Computed values

| Crystal | Space group | Case | Method | Remark | Energy of substitution [eV] |
|---|---|---|---|---|---|
| orthorhombic Zr4BN2 | Cmcm, orthorhombic | F_N, 1-in-12 replacement | HSE06 | - | 0.35 |
| orthorhombic Ga2Al4AsSb5 | Pmm2, orthorhombic | Ge_Ga, 1-in-8 replacement | PBEsol | doubtful | 0.97 |
| α-yttrium dicarbide | - | N_C, 1-in-16 replacement | PBEsol | - | -1.38 |
| TiPtSi2 | Pmn21 | Ga substituting for Si (next to 4 Pt, 3 Si and 3 Ti), 1 in 16 | r2SCAN | - | -0.37 |
| trirutile-type MgBi2O6 | - | Li_Bi, 1-in-8 replacement | r2SCAN | - | 5.57 |
| rhombohedral Na2AgPbCl6 | R3, rhombohedral | F_Cl (site 2 of 2), 1-in-24 replacement | PBEsol | - | -1.44 |
| chalcopyrite copper aluminum telluride | - | Mn_Al, 1-in-10 replacement | HSE06 | doubtful | 0.61 |
| hexagonal ZrCuSn | P-6m2, hexagonal | Pb_Sn, 1-in-12 replacement | PBEsol | - | 0.93 |
| monoclinic SrHfV2O8 | C2/m, monoclinic | S_O (site 2 of 3), 1-in-32 replacement | HSE06 | - | 2.31 |
| rhombohedral MgNi2IrO6 | R3, rhombohedral | Sn_Ni (site 1 of 2), 1-in-8 replacement | PBEsol | - | -1.70 |
| rhombohedral lithium hexafluoroplumbate(IV) | R3, rhombohedral | Ni_Li (site 1 of 2), 1-in-8 replacement | r2SCAN | - | 2.68 |
| MgRuIrGe | F-43m | Li substituting for Mg, 1 in 8 | PBEsol | doubtful | 0.24 |
| orthorhombic Y7Co2Te2 | Imm2, orthorhombic | P_Te (8-fold site), 1-in-6 replacement | HSE06 | - | 0.25 |
| trigonal CdZn5S4Te2 | P3m1, trigonal | Se_Te (site 1 of 2), 1-in-8 replacement | r2SCAN | - | -0.79 |
| cubic SrPd4In | F-43m, cubic | Cu_Pd, 1-in-16 replacement | TM | doubtful: it includes the strain energy of another functional's geometry | 0.32 |
| orthorhombic MgPd3O6 | Cmmm, orthorhombic | Na_Mg, 1-in-4 replacement | HSE06 | doubtful: it includes the strain energy of another functional's geometry | 3.92 |
| orthorhombic SnW2MoS8 | Pmm2, orthorhombic | Sb_W (site 1 of 2), 1-in-4 replacement | rVV10 | - | 3.33 |
| Ti2Al2Hf2C5 | R-3m | Si substituting for C (5-fold site), 1 in 15 | MACE-MPA-0 (machine-learned potential) | doubtful: the cells may differ in a second way, such as a distortion that only some of them made, so their differences needn't come from the stated change | 1.14 |
| rhombohedral Zn3In2Se6 | R3, rhombohedral | Sb_Se (site 1 of 4), 1-in-18 replacement | r2SCAN | - | 2.33 |
| Ba5Ta4O15 | P-3m1 | Re substituting for Ta (3-fold site), 1 in 4 | r2SCAN+rVV10 | doubtful: it includes the strain energy of another functional's geometry | 5.73 |
| hexagonal Ni6HfGe4 | P-6m2, hexagonal | Au_Ni (11-fold site), 1-in-18 replacement | SCAN+rVV10 | doubtful: it includes the strain energy of another functional's geometry | 1.12 |
| monoclinic AsTe2 | C2/m, monoclinic | Cl_Te (3-fold site), 1-in-24 replacement | LDA | - | -0.99 |
| ScPdGa4 | P21/m | Cd substituting for Ga (10-fold site), 1 in 16 | r2SCAN | - | 0.47 |
| monoclinic nickel monoboride | C2/c, monoclinic | Al_B, 1-in-16 replacement | HSE06 | - | 1.28 |
| trigonal TiMo3Se4Te4 | P3m1, trigonal | Bi_Se (site 2 of 4), 1-in-12 replacement | PET-OMAD-S (machine-learned potential) | doubtful: it includes the strain energy of another functional's geometry | 1.93 |
| kesterite-type copper zinc tin sulfide | - | Pb_Zn, 1-in-4 replacement | HSE06 | - | 2.02 |
| tetragonal AgZn2AlO4 | I-42m, tetragonal | N_O, 1-in-20 replacement | HSE06 | doubtful: it includes the strain energy of another functional's geometry | 4.53 |
| Ba2Al3 | P-1 | Hg substituting for Al (site 1 of 2), 1 in 18 | HSE06 | - | -0.41 |
| Sb2Se2Te | R-3m | Mg substituting for Sb, 1 in 14 | rVV10 | doubtful | -1.44 |
| LaZnC | C2/m | Mg substituting for Zn, 1 in 8 | r2SCAN+SOC | doubtful: it includes the strain energy of another functional's geometry | 0.71 |
| Cd4HgS3Se2 | Cm | Cu substituting for Cd (next to 4 Se), 1 in 12 | PBEsol | - | 1.27 |
| cubic lanthanum(III) oxide | Ia-3, cubic | Ta_La (site 1 of 2), 1-in-16 replacement | r2SCAN+rVV10 | - | 3.97 |